crystal  case  method  remark  min. E_seg, E(most stable segregation site) − E(most stable site in bulk Mo) [eV]
H-doped Σ3 (110) twist grain boundary of bcc Mo  areal solute density 1.19 atoms/nm²  RPBE  the same calculation in r2SCAN missed its lab check  -0.52